First-principles data

According to r2SCAN+rVV10, an unsupported (001) nanosheet comprising 8 cationic layers of orthorhombic Pca21-Hf0.5Zr0.5O2 (adsorbate-free, polar axis c, Hf and Zr ordered in alternate layers, +/− faces defined by the as-cleaved polarization) (remark: not checked against measurements; the film left that phase as it relaxed, and what it became depends on the search) has an effective coordination number (ECoN) of cation layer 7 from the positive polar face of 5.8 and an effective coordination number (ECoN) of cation layer 8 from the positive polar face of 4.8.